Calculated properties

Cs2TlAs3P4 (Cc) by r2SCAN+rVV10 -> formation energy -0.35 eV per atom
LiCuIn2Te4 (I-4) by r2SCAN+rVV10 -> formation energy -0.53 eV per atom
Sc3TaB6 (Amm2) by r²SCAN -> formation energy -0.80 eV per atom
CrGe2 (I4/mmm, No. 139), ISPIN = 1 by r²SCAN -> formation energy 0.21 eV per atom
palladium(IV) oxide (Pa-3, No. 205) by r2SCAN+rVV10 -> formation energy -0.45 eV per atom
Mg5Ca3LiP5S (P3m1, No. 156) by HSE06 -> formation energy -1.19 eV per atom
Rb6BaHfNb6O21 (R3) by r²SCAN -> formation energy -2.84 eV per atom
HgCu (Pm-3m, No. 221) by r2SCAN+rVV10 -> formation energy 0.15 eV per atom